{"compound": "tetragonal Pt6AuIn", "space_group": "P4/mmm", "system": "neutral antisite platinum on the indium sublattice (PtIn), 32-atom cell", "method": "DFT (r2SCAN)", "mean outward relaxation of the nearest neighbours around the defect [angstrom]": -0.018, "greatest distance moved by any host atom [angstrom]": 0.021}
{"compound": "tetragonal MgCu5Ga2", "space_group": "P4/mmm", "system": "neutral copper vacancy (VCu) (14-fold site), 32-atom cell", "method": "DFT (r2SCAN)", "mean outward relaxation of the nearest neighbours around the defect [angstrom]": -0.041, "greatest distance moved by any host atom [angstrom]": 0.214}
{"compound": "monoclinic Rb3As2", "space_group": "C2/c", "system": "neutral rubidium vacancy (VRb) (14-fold site), 30-atom cell", "method": "DFT (r2SCAN)", "mean outward relaxation of the nearest neighbours around the defect [angstrom]": -0.060, "greatest distance moved by any host atom [angstrom]": 0.421}
{"compound": "tetragonal Pt3NiAl4", "space_group": "P4/mmm", "system": "neutral platinum vacancy (VPt) (8-fold site), 32-atom cell", "method": "DFT (r2SCAN)", "mean outward relaxation of the nearest neighbours around the defect [angstrom]": -0.081, "greatest distance moved by any host atom [angstrom]": 0.141}
{"compound": "tetragonal TiNb2Ga4", "space_group": "I4/mmm", "system": "neutral titanium vacancy (VTi), 28-atom cell", "method": "DFT (r2SCAN)", "mean outward relaxation of the nearest neighbours around the defect [angstrom]": -0.327, "greatest distance moved by any host atom [angstrom]": 0.327}
{"compound": "tetragonal Ta3Cu2", "space_group": "I4/mmm", "system": "neutral tantalum vacancy (VTa) (14-fold site), 25-atom cell", "method": "DFT (r2SCAN)", "mean outward relaxation of the nearest neighbours around the defect [angstrom]": -0.055, "greatest distance moved by any host atom [angstrom]": 0.112}
{"compound": "trigonal ZrMo3S7Te", "space_group": "P3m1", "system": "neutral molybdenum vacancy (VMo) (site 3 of 3), 36-atom cell", "method": "r2SCAN+D3(BJ)", "mean outward relaxation of the nearest neighbours around the defect [angstrom]": 0.214, "greatest distance moved by any host atom [angstrom]": 0.476}
{"compound": "monoclinic LiInW2O8", "space_group": "C2/c", "system": "neutral oxygen vacancy (VO) (site 2 of 4), 48-atom cell", "method": "hybrid DFT (HSE06)", "remark": "doubtful: the result may have an error that comes from the set-up or the analysis", "mean outward relaxation of the nearest neighbours around the defect [angstrom]": 0.128}
{"compound": "Y4As3Te", "space_group": "Pmmm", "system": "neutral Y vacancy (site 2 of 3), 32-atom cell", "method": "DFT (r2SCAN)", "mean outward relaxation of the nearest neighbours around the defect [angstrom]": -0.001, "greatest distance moved by any host atom [angstrom]": 0.149}
{"compound": "Pt4Ni3Cu9", "space_group": "Amm2", "system": "neutral Ni vacancy (next to 7 Cu, 1 Ni and 4 Pt), 32-atom cell", "method": "DFT (r2SCAN)", "mean outward relaxation of the nearest neighbours around the defect [angstrom]": -0.018, "greatest distance moved by any host atom [angstrom]": 0.054}
{"compound": "TiMo3Te8", "space_group": "Pmm2", "system": "neutral Ti-on-Mo antisite (site 2 of 3), 24-atom cell", "method": "r2SCAN+rVV10", "mean outward relaxation of the nearest neighbours around the defect [angstrom]": 0.007, "greatest distance moved by any host atom [angstrom]": 0.046}
{"compound": "rhombohedral SrRhZnIn", "space_group": "R3m", "system": "neutral antisite indium on the rhodium sublattice (InRh), 32-atom cell", "method": "DFT (r2SCAN)", "mean outward relaxation of the nearest neighbours around the defect [angstrom]": 0.089, "greatest distance moved by any host atom [angstrom]": 0.128}
{"compound": "monoclinic Ga5AlAs3Sb3", "space_group": "Pm", "system": "neutral antisite aluminum on the arsenic sublattice (AlAs) (site 2 of 3), 24-atom cell", "method": "DFT (r2SCAN)", "mean outward relaxation of the nearest neighbours around the defect [angstrom]": 0.007, "greatest distance moved by any host atom [angstrom]": 0.063}
{"compound": "orthorhombic La5PdCu2", "space_group": "Fmmm", "system": "neutral antisite copper on the palladium sublattice (CuPd), 32-atom cell", "method": "DFT (r2SCAN)", "mean outward relaxation of the nearest neighbours around the defect [angstrom]": -0.012, "greatest distance moved by any host atom [angstrom]": 0.145}
{"compound": "monoclinic YPd4Zn8", "space_group": "C2/m", "system": "neutral palladium vacancy (VPd) (site 2 of 2), 26-atom cell", "method": "DFT (r2SCAN)", "mean outward relaxation of the nearest neighbours around the defect [angstrom]": -0.063, "greatest distance moved by any host atom [angstrom]": 0.198}
{"compound": "Nb3W4Mo", "space_group": "P4/mmm", "system": "neutral W-on-Nb antisite (site 1 of 2), 32-atom cell", "method": "DFT (r2SCAN)", "mean outward relaxation of the nearest neighbours around the defect [angstrom]": -0.020, "greatest distance moved by any host atom [angstrom]": 0.021}